Simulation summary

DFT (r2SCAN) gives tetragonal Ni2PtSc2 [No. 127] a nearest neighbours (Ni–Ni) of 2.31 Å, a nearest neighbours (Sc–Ni) of 2.54 Å and a nearest neighbours (Ni–Pt) of 2.67 Å.
r²SCAN+U predicts that triclinic H2MnO10P2V [No. 2] has a mean spins with what they induce (Mn) of 3 μB and a mean spins with what they induce (V) of 1 μB.
r²SCAN+rVV10 predicts that Cu2CdGeTe2Se2 [Fmm2] has an elastic constant (C44) of 31.6 GPa, an elastic constant (C55) of 30.6 GPa and an elastic constant (C66) of 14.4 GPa.
DFT (r2SCAN) gives NpFe [Fd-3m] an interband ε2 (3 eV) of 20 and an interband ε2 (5 eV) of 15.
r²SCAN+U gives triclinic CoCu3F8 [No. 1] a nearest neighbours (Cu–F) of 1.81 Å and a nearest neighbours (Co–F) of 1.95 Å.
DFT (r2SCAN) gives CaPdIn4 [Pmma] a colour CIELAB (L*) of 87, a colour CIELAB (a*) of 2, a colour CIELAB (b*) of -1 and a colour CIELAB (C*) of 2.
r²SCAN shifted to the HSE06 gap gives monoclinic GaO4Sb [No. 14] a refractive index at long wavelengths of 1.94, an electronic permittivity of 3.75, a refractive index at 589 nm of 1.97, a birefringence at long wavelengths of 0.089, a birefringence at 589 nm of 0.086 and a Abbe number of 35.
DFT (r2SCAN) predicts that orthorhombic Ag3AlGa2 [No. 59] has a nearest neighbours (Ag–Al) of 2.76 Å and a nearest neighbours (Ag–Ga) of 2.76 Å.
r²SCAN+rVV10 gives trigonal AsBrGeHg [No. 156] a mean Bader basin volume (Hg) of 26.8 Å³, a mean Bader basin volume (Ge) of 19.9 Å³, a mean Bader basin volume (As) of 28.8 Å³ and a mean Bader basin volume (Br) of 31.6 Å³.
hybrid DFT (HSE06) predicts that monoclinic O9Pb3TiZr2 [No. 8] has a calculated band gap of 3.8 eV.
DFT (r2SCAN) gives tetragonal B2CoHf2 [No. 127] a states at the Fermi level per eV per atom of its element (Hf 5d) of 0.42, a states at the Fermi level per eV per atom of its element (Co 3d) of 0.31 and a states at the Fermi level per eV per atom of its element (B 2p) of 0.14.
r²SCAN+U predicts that monoclinic Na4NiO6Se [No. 5] has a hole mass (along b) of 13 m_e, a hole mass (along a) of 14 m_e and a hole mass (normal to the ab plane) of 40 m_e.
r²SCAN+U gives K2InNpCl6 [C2/m] a formation energy of -2.0 eV per atom.
r²SCAN+U gives monoclinic CuO8Rh3Sr2 [No. 8] a mean Bader charge (Sr) of 1.61 e, a mean Bader charge (Cu) of 1.07 e, a mean Bader charge (Rh) of 1.42 e and a mean Bader charge (O) of -1.07 e.
DFT (r2SCAN) gives orthorhombic Al2Te2Zr5 [No. 64] a bulk modulus of 106 GPa.
r²SCAN+U gives triclinic Sr2CoCmO6 [No. 2] a sizes of spin moments (with spin-orbit coupling, Co) of 2.75 μB and a sizes of spin moments (with spin-orbit coupling, Cm) of 4.89 μB.